First-principles data

r²SCAN gives a Zn atom (bonded to 4 O; 3.77 Å from the defect) at an O vacancy (charge 0; the missing O was bonded to 1 In and 2 Zn; nearest metals Zn at 1.9 Å, In at 1.9 Å, Zn at 2.3 Å, Ga at 2.8 Å and Ga at 3.0 Å) in amorphous-phase InGaZnO$_{4}$ (remark: such values missed their lab check; a learned potential made the glass) a quadrupole coupling C_Q of ⁶⁷Zn of -15.6 MHz and a field-gradient asymmetry η of 0.62.

r²SCAN predicts that a Zn atom (bonded to 4 O; to 5 O without the defect; 2.27 Å from the defect) at an O vacancy (charge 0; the missing O was bonded to 3 In and 1 Zn; nearest metals In at 1.9 Å, In at 2.2 Å, Zn at 2.3 Å, In at 2.3 Å and Zn at 3.2 Å) in amorphous mixed oxide of indium, gallium and zinc in the atomic proportions 4:2:3 (remark: such values missed their lab check; a learned potential made the glass; it may ionize in a larger cell) has a quadrupole coupling C_Q of ⁶⁷Zn of -24.2 MHz and a field-gradient asymmetry η of 0.41.